DFT results

## WRuIr2 (Ama2)
vdW-DF-cx results
remark: doubtful
density of states within about 0.2 eV of the Fermi level: 0.417 states/eV per atom